1. Pb1 Sn1 Ta6 (space group Pm-3): WC (remark: doubtful: it includes the strain energy of another functional's geometry) energy of mixing from Ta3Sn and Ta3Pb in the Pm-3n structure 0.174 meV/atom